Simulation summary

Compound	Symmetry	Theory	Result
Na$_2$LiVS$_4$	Pmn2$_1$, No. 31	r2SCAN shifted to the HSE06 gap	calculated optical absorption onset relative to E$_g$ 0.21 eV; threshold energy for direct absorption of 10 per micrometer 2.67 eV; direct-transition absorption coefficient α(589 nm) 0.00 per μm; ideal PCE at 0.5 μm absorber thickness (direct transitions only) 13.5 %
Ra2Cu2PuSe5	C2/m	r2SCAN+rVV10 shifted to the HSE06 gap	calculated optical absorption onset relative to E$_g$ 0.13 eV; threshold energy for direct absorption of 10 per micrometer 0.80 eV; direct-transition absorption coefficient α(589 nm) 7.8 per μm; ideal PCE at 0.5 μm absorber thickness (direct transitions only) 2.6 %
CaEu$_2$(BO$_3$)$_2$	C2/m, No. 12	r2SCAN shifted to the HSE06 gap	calculated optical absorption onset relative to E$_g$ 0.15 eV; threshold energy for direct absorption of 10 per micrometer 3.34 eV; direct-transition absorption coefficient α(589 nm) 0.00 per μm; ideal PCE at 0.5 μm absorber thickness (direct transitions only) 15.8 %
Na3BaSr2Sb2As	Amm2	r2SCAN+rVV10 shifted to the HSE06 gap	calculated optical absorption onset relative to E$_g$ 0.10 eV; threshold energy for direct absorption of 10 per micrometer 2.12 eV; direct-transition absorption coefficient α(589 nm) 9.5 per μm; ideal PCE at 0.5 μm absorber thickness (direct transitions only) 27.5 %
Cs$_2$SiTe$_4$	C2/m, No. 12	r2SCAN+rVV10 shifted to the HSE06 gap	calculated optical absorption onset relative to E$_g$ 0.45 eV; threshold energy for direct absorption of 10 per micrometer 2.65 eV; direct-transition absorption coefficient α(589 nm) 0.35 per μm; ideal PCE at 0.5 μm absorber thickness (direct transitions only) 14.3 %
C$_{14}$H$_{20}$N$_6$NiS$_4$	P$\bar{1}$, No. 2	r2SCAN+rVV10 shifted to the HSE06 gap	calculated optical absorption onset relative to E$_g$ 0.29 eV; threshold energy for direct absorption of 10 per micrometer 2.52 eV; direct-transition absorption coefficient α(589 nm) 0.00 per μm; ideal PCE at 0.5 μm absorber thickness (direct transitions only) 10.7 %
Ba$_2$LaFe$_3$O$_9$	P$\bar{3}$m1, No. 164	r2SCAN+U shifted to the HSE06 gap	calculated optical absorption onset relative to E$_g$ 0.07 eV; threshold energy for direct absorption of 10 per micrometer 0.69 eV; direct-transition absorption coefficient α(589 nm) 34 per μm; ideal PCE at 0.5 μm absorber thickness (direct transitions only) 18.6 %
Li$_7$Nb$_8$O$_{24}$	P1, No. 1	r2SCAN shifted to the HSE06 gap	calculated optical absorption onset relative to E$_g$ 0.09 eV; threshold energy for direct absorption of 10 per micrometer 5.31 eV; direct-transition absorption coefficient α(589 nm) 0.00 per μm; ideal PCE at 0.5 μm absorber thickness (direct transitions only) 16.8 %
Rb2AgAmBr6	C2/m	r2SCAN+rVV10 shifted to the HSE06 gap	calculated optical absorption onset relative to E$_g$ 0.07 eV; threshold energy for direct absorption of 10 per micrometer 2.08 eV; direct-transition absorption coefficient α(589 nm) 13 per μm; ideal PCE at 0.5 μm absorber thickness (direct transitions only) 21.6 %
Ca11Fe2N10	Cm	r2SCAN shifted to the HSE06 gap	calculated optical absorption onset relative to E$_g$ 0.49 eV; threshold energy for direct absorption of 10 per micrometer 2.96 eV; direct-transition absorption coefficient α(589 nm) 1.5 per μm; ideal PCE at 0.5 μm absorber thickness (direct transitions only) 18.7 %
NaS$_3$	P2$_1$/c, No. 14	r2SCAN shifted to the HSE06 gap	calculated optical absorption onset relative to E$_g$ 0.05 eV; threshold energy for direct absorption of 10 per micrometer 1.80 eV; ideal PCE at 0.5 μm absorber thickness (direct transitions only) 31.4 %
NaGeVS$_3$	P2$_1$/m, No. 11	r2SCAN+rVV10 shifted to the HSE06 gap	calculated optical absorption onset relative to E$_g$ 0.14 eV; threshold energy for direct absorption of 10 per micrometer 1.31 eV; direct-transition absorption coefficient α(589 nm) 16 per μm; ideal PCE at 0.5 μm absorber thickness (direct transitions only) 28.0 %
NaUI6	C2	r2SCAN+U shifted to the HSE06 gap	calculated optical absorption onset relative to E$_g$ 0.10 eV; threshold energy for direct absorption of 10 per micrometer 1.98 eV; direct-transition absorption coefficient α(589 nm) 13 per μm; ideal PCE at 0.5 μm absorber thickness (direct transitions only) 24.6 %
SrMgAsF	P4/nmm, No. 129	r2SCAN shifted to the HSE06 gap	calculated optical absorption onset relative to E$_g$ 0.77 eV; threshold energy for direct absorption of 10 per micrometer 3.47 eV; direct-transition absorption coefficient α(589 nm) 0.00 per μm; ideal PCE at 0.5 μm absorber thickness (direct transitions only) 5.1 %
LiPuO$_2$	P2$_1$/c, No. 14	r2SCAN shifted to the HSE06 gap	calculated optical absorption onset relative to E$_g$ 0.26 eV; threshold energy for direct absorption of 10 per micrometer 2.71 eV; direct-transition absorption coefficient α(589 nm) 0.00 per μm; ideal PCE at 0.5 μm absorber thickness (direct transitions only) 11.8 %
alpha-Mg3Bi2	P-3m1	r2SCAN+rVV10 shifted to the HSE06 gap	calculated optical absorption onset relative to E$_g$ 0.54 eV; threshold energy for direct absorption of 10 per micrometer 1.51 eV; direct-transition absorption coefficient α(589 nm) 24 per μm; ideal PCE at 0.5 μm absorber thickness (direct transitions only) 2.1 %